First-principles data

[GFN1-xTB (tight binding)] InGa3N4 (Pc): volume per atom = 13.9 Å³ per atom
[AM05] Cu₂AgCo (Pmm2), -1.6% strain applied along the [001] axis: volume per atom = 12.5 Å³ per atom